DFT results

According to HSE06, a Pd_Cd center in cadmoselite (cadmium selenide) has a nearest-neighbour Pd–Se distance, charge state +1 of 2.50 Å, a Pd off-site displacement, q = +1 of 0.03 Å, a nearest-neighbour Pd–Se distance, charge state 0 of 2.52 Å, a Pd off-site displacement, q = 0 of 0.12 Å, a nearest-neighbour Pd–Se distance, charge state -1 of 2.50 Å and a Pd off-site displacement, q = -1 of 0.31 Å.